DFT results

Formula  Space group  Case  Theory  Theoretical electronic band gap [eV]
Al4Se3S  P3m1  -  GW (G0W0 from PBE)  2.13
Pd3CoB4  Pm  on the lattice of Fe3CoB4  WC  0.00